DFT results

With HSE06+SOC, we obtain for electrons in HfPtGe [Pnma, no. 62] a Seebeck coefficient at 900 K (doping 1e+18 per cm³) of -21 μV/K, a Seebeck coefficient at 900 K (doping 1e+19 per cm³) of -23 μV/K, a Seebeck coefficient at 900 K (doping 1e+20 per cm³) of -40 μV/K and a Seebeck coefficient at 900 K (doping 1e+21 per cm³) of -61 μV/K.
Calculations on holes in CaRh2O4 [Fd-3m, no. 227] with r²SCAN+SOC (remark: The undoped crystal's own electrons and holes change the coefficient by 10 μV/K or more up to 10¹⁸ per cm³ at 900 K, and the second set's often at heavier doping and lower temperature too. Those values hang on the gap, and on giving electrons and holes the same relaxation time. r2SCAN usually makes a gap too narrow. HSE06 gives these bands a gap of 3.12 eV) yield a Seebeck coefficient at 900 K (doping 1e+18 per cm³) of 806 μV/K, a Seebeck coefficient at 900 K (doping 1e+19 per cm³) of 641 μV/K, a Seebeck coefficient at 900 K (doping 1e+20 per cm³) of 443 μV/K and a Seebeck coefficient at 900 K (doping 1e+21 per cm³) of 246 μV/K.
Calculations on electrons in Sr2Ca(AsO4)2 [R-3m, no. 166] with HSE06+SOC yield a Seebeck coefficient at 900 K (doping 1e+18 per cm³) of -523 μV/K, a Seebeck coefficient at 900 K (doping 1e+19 per cm³) of -327 μV/K and a Seebeck coefficient at 900 K (doping 1e+20 per cm³) of -147 μV/K.
Calculations on electrons in r-boron monosulfide [R-3m, no. 166] with HSE06+SOC yield a Seebeck coefficient at 900 K (doping 1e+18 per cm³) of -764 μV/K, a Seebeck coefficient at 900 K (doping 1e+19 per cm³) of -566 μV/K, a Seebeck coefficient at 900 K (doping 1e+20 per cm³) of -368 μV/K and a Seebeck coefficient at 900 K (doping 1e+21 per cm³) of -175 μV/K.
With HSE06+SOC, we obtain for holes in ZnGeAsP [I212121, no. 24] a Seebeck coefficient at 900 K (doping 1e+18 per cm³) of 642 μV/K, a Seebeck coefficient at 900 K (doping 1e+19 per cm³) of 445 μV/K, a Seebeck coefficient at 900 K (doping 1e+20 per cm³) of 258 μV/K and a Seebeck coefficient at 900 K (doping 1e+21 per cm³) of 110 μV/K.
With HSE06+SOC, we obtain for holes in alpha-gallium orthophosphate [P3121, no. 152] (remark: The holes are so heavy that they may hop rather than move in bands, which the calculation assumes) a Seebeck coefficient at 900 K (doping 1e+18 per cm³) of 889 μV/K, a Seebeck coefficient at 900 K (doping 1e+19 per cm³) of 691 μV/K, a Seebeck coefficient at 900 K (doping 1e+20 per cm³) of 493 μV/K and a Seebeck coefficient at 900 K (doping 1e+21 per cm³) of 294 μV/K.
Calculations on holes in AgGaGeSe4 [I-4] with r²SCAN+SOC yield a Seebeck coefficient at 900 K (doping 1e+18 per cm³) of 803 μV/K, a Seebeck coefficient at 900 K (doping 1e+19 per cm³) of 604 μV/K, a Seebeck coefficient at 900 K (doping 1e+20 per cm³) of 406 μV/K and a Seebeck coefficient at 900 K (doping 1e+21 per cm³) of 208 μV/K.
With HSE06+SOC, we obtain for electrons in SrNb2V2O11 [Cm, no. 8] a Seebeck coefficient at 900 K (doping 1e+18 per cm³) of -754 μV/K, a Seebeck coefficient at 900 K (doping 1e+19 per cm³) of -556 μV/K, a Seebeck coefficient at 900 K (doping 1e+20 per cm³) of -361 μV/K and a Seebeck coefficient at 900 K (doping 1e+21 per cm³) of -185 μV/K.